Crystal  Space group  Method  Remark  E_mix (ref. W2Mo3 and Nb2Mo3, both I4/mmm) [meV/atom]
NbW3Mo6  Amm2  optB86b-vdW  doubtful: it includes the strain energy of another functional's geometry  -10.47
NbWMo3  Cmcm, No. 63  DFT-LDA  doubtful: it includes the strain energy of another functional's geometry  -15.36